First-principles data

With HISS + transition-state theory with r2SCAN prefactors, we obtain for low-density a-InGaZnO4 (5.53 g/cm³) with interstitial H (168-atom cell, configuration 3) (remark: a learned potential made the glass; the activation energy is too high, to judge by measurements; the highest saddle's energy is only estimated) a log₁₀(D / cm² s⁻¹) in charge state +1 at 100 °C of -21.6, a log₁₀(D / cm² s⁻¹) in charge state +1 at 200 °C of -17.5, a log₁₀(D / cm² s⁻¹) in charge state +1 at 300 °C of -14.8 and a log₁₀(D / cm² s⁻¹) in charge state +1 at 400 °C of -13.0.